Simulation summary

Q: What does DD-r2SCAN give for the Co_Ge defect in diamond-cubic germanium in Fd3̄m (net magnetization 0 μB (q = +1), 1 μB (q = 0)) (remark: may be a broken-symmetry spin state; one charge would lose its carrier to a band; this level is far from its measurements; such values missed their lab check)?
A: The E_rel (q = +1, from the q = 0 geometry) is 0.02 eV, the S (q = +1, from the q = 0 geometry) is 1.2, the effective harmonic phonon energy of the q = +1 potential energy curve in the +1/0 configuration coordinate diagram is 19 meV, the E_rel (q = 0, from the q = +1 geometry) is 0.02 eV, the S (q = 0, from the q = +1 geometry) is 1.2 and the effective harmonic phonon energy of the q = 0 potential energy curve in the +1/0 configuration coordinate diagram is 19 meV.

Task: estimate the PBE0-D3(BJ)//ωB97X-D3(BJ) result for the gas-phase dissociative ionization e⁻ + Nb(NtBu)(OH) → Nb(NtBu)⁺ + OH + 2 e⁻ (remark: not checked against measurements; a ground state's spin is unsure).
Answer: Eth (thermochemical, 0 K) 11.12 eV

Q: What does ωB97X-D3(BJ) give for gaseous SnHCl (name: chlorohydridotin)?
A: The d(Sn–H) is 1.767 Å, the d(Sn–Cl) is 2.357 Å and the Cl–Sn–H angle is 93 °.

Task: estimate the optB88-vdW//rev-vdW-DF2 result for bond scission in MoO(HCl)NCl* to give MoONCl* and HCl* on a β-Mo₂N(001) slab terminated by Mo and N atoms (remark: this method puts whole depositions too far uphill; a bond is so stretched that an adsorbate may be little more than its pieces).
Answer: surface reaction energy ΔE, each adsorbate in its own cell -0.08 eV

Q: What does ωB97M-V//r2SCAN+rVV10 give for the reaction Zr* + CO(g) → Zr(CO)* at a top Zr atom (originally bonded to already come out onto the surface, 6.4 Å from its site, and has 6 F) on fluorinated monoclinic ZrO2(-111), with 18.0 F per nm² (in a rebuilt form of the surface, 1.33 nm² cell) (remark: not checked against measurements; a state may be metastable; the surface has many rebuilt forms, and lower ones may exist; the surface is metastable, as it has a lower form)?
A: The ligand-uptake reaction energy is -0.57 eV.

Q: What does r2SCAN+rVV10 give for bis(cyclopentadienyl)ruthenium adsorbed on a full inhibitor layer of ethanol (bound by EtOH → C2H5O* + ½ H2; 6.7 per nm²), less one molecule per cell, on TiN(100) (clean surface) (slab cell with a surface area of 1.78 nm²) (remark: not checked against measurements; its electronic state is in doubt)?
A: The adsorption energy of the intact molecule, negative when bound is -0.76 eV.

Task: estimate the r²SCAN result for Ge_Rh at the (111) intrinsic stacking fault in metallic rhodium (Rh) in Fm3̄m (remark: not checked against measurements).
Answer: E_seg at the site nearest the fault plane, negative for binding -0.114 eV

Task: estimate the ωB97X-D3(BJ) result for gaseous Si(nPr)Cl⁻ (doublet, anion of: chloro(propyl)silicon).
Answer: stockholder (Hirshfeld) charge on Si -0.30 e, Hirshfeld charge on the propyl ligand -0.34 e, stockholder (Hirshfeld) charge on Cl -0.35 e, Hirshfeld ρs(Si) 0.80, Hirshfeld spin population on the propyl ligand 0.12 and Hirshfeld ρs(Cl) 0.07